Zn2SiO4 (zinc silicate) (space group I4/mmm) by PBE → density 5.544 g/cm3, mean nearest-neighbour distance 1.819 Å, lattice constant a 3.526 Å, average Zn-site bond length (first coordination sphere) 1.926 Å [experimental value: Zn2SiO4 (willemite, R-3): density = 3.9 g/cm³]